DFT results

tetragonal AlBN2(100) surface (P-4m2), 9.8 Å slab | HSE06 | specific surface energy 2.0 J/m2
orthorhombic In8N3As5 (Pmm2), silicon-for-arsenic substitution (site 1 of 3), 1 in every 10 substituted | r2SCAN | substitutional energy 1.7 eV